DFT results

| formula | functional | remark | rate per path of hopping in the easiest direction (25 °C) [s⁻¹] | rate per path of hopping in the easiest direction (100 °C) [s⁻¹] | rate per path of hopping in the easiest direction (250 °C) [s⁻¹] | rate per path of hopping in the easiest direction (400 °C) [s⁻¹] |
|---|---|---|---|---|---|---|
| lone Co adatom on Ru(0001) with Co substituting for one in four surface-layer atoms | transition-state theory on PBEsol | not checked against measurements; the added element's arrangement is assumed | 350000 | 8.8e+06 | 3.4e+08 | 2.6e+09 |